Computed values

r²SCAN gives Zr₂As in No. 139 a near-Fermi-level density of states (DOS, window half-width ≈ 0.2 eV) of 0.580 states/eV per atom.
PBEsol predicts that RbNaMg₂As₂ in No. 99 (remark: doubtful) has an ε_s of 15.0.
r²SCAN predicts that BaHfAs₂O₈ in No. 12 (remark: doubtful) has a m_e* of 0.50 m_e.
RPA@r2SCAN gives Mg₃ZnO₂S₂ in No. 25 (remark: doubtful: the cell and its end members may not have kept one structure) a formation energy referenced to the Pmmn phases of Mg₂OS and Zn₂OS of -25.15 meV/atom.
HSE06+D3(BJ) gives LaYLuF3Br6 in Cm a formation energy per atom of -2.97 eV/atom.
r2SCAN+D3(BJ) gives YInS₃ in No. 8 a lattice parameter a of 6.935 Å, a lattice constant b of 4.005 Å, a c of 9.117 Å, a D_calc of 3.933 g/cc, an avg. NN distance r_NN of 2.525 Å and an average distance from S to the nearest atom of 2.523 Å.
r²SCAN predicts that titanium disulfide in No. 136 (at 2 GPa) has a near-Fermi-level density of states (DOS, window half-width ≈ 0.2 eV) of 0.085 states/eV per atom.
PBEsol gives Pb₂CdSnS₄ in No. 166 a calculated minimum vertical band gap of 0.240 eV.
TM gives Mg₃HfTi₂Ir₃Ga₃ in No. 44 a formation energy per atom of -0.57 eV/atom.
HLE16 gives SrAcGaO4 in I4mm an ε_∞ (isotropic average) of 3.811, an isotropically averaged refractive index n(λ → ∞) of 1.952 and a birefringence (n_e − n_o) of 0.016.
AM05+SOC predicts that TiVS₄ in No. 10 (on the lattice of HfVS4) has a near-Fermi-level density of states (DOS, window half-width ≈ 0.2 eV) of 0.641 states/eV per atom, a maximum local spin moment of 1.040 μB and a maximum on-site orbital magnetic moment (absolute value) of 0.030 μB.
HSE06 predicts that TaRh₂Cu in No. 225 has a formation energy per atom of -0.63 eV/atom.
PBEsol gives ordered Ge₀.₅Si₀.₅O₂ in No. 109 (-1% uniaxial strain along [110]) a strain energy of 0.606 meV/atom and a stress along the uniaxial loading direction (positive for tension) of -2.238 GPa.
WC gives MgCdSeS in No. 1 a formation energy per atom of -0.94 eV/atom.
RPA@r2SCAN predicts that SbTaO₄ in No. 30 has a formation energy per atom of -2.26 eV/atom.
r²SCAN gives L21 GdPd₂In (+2% biaxial strain in the (001) plane, other dimensions held) a lowest zone-center optical phonon frequency (negative if imaginary) of 54.13 1/cm.